r2SCAN+rVV10 run on CsHgScSe₃ (#63), gap: own, wavelength: 2000, thickness: 500 finished: birefringence Δn at 2000 nm = 0.396
r2SCAN+rVV10 run on BiCsHgSe₃ (#63), gap: own, wavelength: 2000, thickness: 500 finished: birefringence Δn at 2000 nm = 0.594